Calculated properties

rSCAN gives Ir₄Sb₃AsS₄ in R3 (remark: doubtful: it includes the strain energy of another functional's geometry) an energy of mixing from IrSbS and IrAsS in the P213 structure of 23.62 meV/atom.